HSEsol predicts that ordered In0.75Al0.25N [P3m1, trigonal] has a calculated Eg (direct) of 1.213 eV. r2SCAN meta-GGA predicts that A15 Mo3Al ((001)-plane biaxial strain: +2.4%, cell clamped out of plane) has an avg. NN distance rNN of 2.578 angstrom, a minimum first-shell coordination distance d_min of Al of 2.782 angstrom and a longest Al bond length in the first coordination shell of 2.832 angstrom.